DFT results

1. rhombohedral PdAu8Al6 (R-3): r²SCAN magnitude of the Al quadrupole coupling constant 4.07 MHz, position of the highest-frequency peak in the aluminum NQR spectrum 1.21 MHz
2. Co5Ir3 (C2/c): r²SCAN Co spin moment magnitude (with SOC) 1.98 μB, total spin magnetization with SOC 10.71 μB per formula unit
3. AuTeCl8 (P-1): r²SCAN+rVV10 calculated direct band gap with SOC 1.67 eV
4. trigonal KHgAlF6 (P-31c): r²SCAN zz component of the K electric-field-gradient tensor in its principal axis system -0.27 ×10²¹ V/m², EFG asymmetry parameter η at the K site 0.00, magnitude of the K quadrupole coupling constant 0.400 MHz, position of the highest-frequency peak in the potassium NQR spectrum 0.200 MHz, zz component of the Al electric-field-gradient tensor in its principal axis system 0.152 ×10²¹ V/m², EFG asymmetry parameter η at the Al site 0.00
5. tetragonal Ca5Mg4 (I4/mmm): r²SCAN formation energy -0.01 eV per atom
6. triclinic C22H18CuN2O18Yb2 (P-1): r²SCAN+rVV10 nearest-neighbour Yb–O distance 2.22 Å
7. Ba2PdO4 (I4/mmm): r²SCAN magnetic polarization J 0.017 T, spin polarization at E_F -5 %
8. SrLaGa3O7 (Cmm2): r²SCAN ⟨V_Bader⟩(Sr) 17.4 Å3, ⟨V_Bader⟩(La) 19.0 Å3, ⟨V_Bader⟩(Ga) 9.0 Å3, ⟨V_Bader⟩(O) 15.7 Å3